Computed values

## delta-GaSe (space group P63mc), sheet, 3 layers
PBE+D3(BJ) results
cleaving energy: 0.30 J/m^2

## (110) zincblende CdS surface (space group F-43m), 12.4 Å film
PBEsol results
valence band maximum below the vacuum level: 5.99 eV
observed: CdS (phase not stated): ionisation energy 6.7 eV (single crystal, (110) face, 1x1 surface)

## monoclinic silver copper fluoride (AgCuF4) (space group P2_1/c)
LDA results
minimum nearest-neighbour distance: 1.837 Å

## trigonal copper hafnium phosphide (Cu2HfP2) (space group P-3m1), (0001) surface plane, 6.1 Å film
PBEsol results
mean nearest-neighbour distance: 2.295 Å
distance between the top and bottom atomic planes of the slab: 3.743 Å
minimum nearest-neighbour distance: 2.196 Å

## Sn3GeTe3Se (space group R3m)
PET-OMat-S (machine-learned potential) results
cell volume per atom: 31.6 Å^3/atom

## tetragonal scandium indium nitride (ScInN2) (space group P4/mmm)
r2SCAN results
GH: 126.5 GPa
isotropic Young's modulus in the Voigt–Reuss–Hill (VRH) scheme: 313.1 GPa
energy of mixing ΔE_mix (reference states: ScN and InN, both in space group Fm-3m): 62.60 meV per atom
Poisson's ratio (Voigt–Reuss–Hill average): 0.237
longitudinal sound velocity vl (polycrystalline): 7.531 km/s
transverse sound velocity vt of the polycrystalline aggregate: 4.422 km/s

## tetragonal hafnium tantalum carbide (Hf4TaC5) (space group I4/m), Ta_{Hf}⁰ defect, 30-atom cell, from the pure elements
PBEsol results
defect formation enthalpy ΔHf: 0.64 eV

## (010) orthorhombic TiGeSi surface (space group Fdd2), 10.7 Å film
LDA results
work function: 4.15 eV